Simulation summary

β-NiAl / DFT (PBE) / longitudinal sound speed in the polycrystalline material 6.590 km/s / transverse elastic wave velocity in the polycrystal 3.496 km/s / Debye temperature from elastic wave velocities 506.6 K
W [Im-3m] / PET-OMat-S (machine-learned potential) / longitudinal sound speed in the polycrystalline material 5.052 km/s / transverse elastic wave velocity in the polycrystal 2.740 km/s / Debye temperature from elastic wave velocities 359.9 K; vs measured: longitudinal speed of sound 5.22 km/s (ultrasonic), transverse speed of sound 2870 m/s, or 2.87 km/s (bcc), Debye temperature 310 K (bcc, 298 K)
pyrite-type TiO2 [Pa-3] / PET-MAD-S 1.6+D3(BJ) (machine-learned potential) / longitudinal sound speed in the polycrystalline material 9.536 km/s / transverse elastic wave velocity in the polycrystal 5.013 km/s / Debye temperature from elastic wave velocities 788.9 K; vs measured: TiO2 (rutile, P42/mnm): longitudinal speed of sound 9.26 km/s (polycrystal, Hill average from single-crystal data), transverse speed of sound 5.04 km/s, Debye temperature 780 K (low-temperature limit)
LiAlCr4S8 [F-43m] / MACE-MPA-0 (machine-learned potential) / longitudinal sound speed in the polycrystalline material 6.239 km/s / transverse elastic wave velocity in the polycrystal 3.193 km/s / Debye temperature from elastic wave velocities 405.5 K
zinc-blende GaSb [F-43m], in the unit cell of AlSb / DFT-LDA / longitudinal sound speed in the polycrystalline material 4.101 km/s / transverse elastic wave velocity in the polycrystal 2.433 km/s / Debye temperature from elastic wave velocities 262.9 K; vs measured: unstrained GaSb (F-43m): longitudinal speed of sound 4.26 km/s (298 K), transverse speed of sound 2.52 km/s, Debye temperature 265 K
Na2AuSn [F-43m] / PET-MAD-S 1.6 (machine-learned potential) / longitudinal sound speed in the polycrystalline material 3.136 km/s / transverse elastic wave velocity in the polycrystal 1.635 km/s / Debye temperature from elastic wave velocities 197.1 K
PtCuIr [F-43m] / PET-OMat-S (machine-learned potential) / longitudinal sound speed in the polycrystalline material 3.788 km/s / transverse elastic wave velocity in the polycrystal 1.291 km/s / Debye temperature from elastic wave velocities 174.3 K
ScAuSn [F-43m], in the unit cell of LuAuSn / PET-OMAD-S (machine-learned potential) / longitudinal sound speed in the polycrystalline material 3.695 km/s / transverse elastic wave velocity in the polycrystal 2.059 km/s / Debye temperature from elastic wave velocities 237.8 K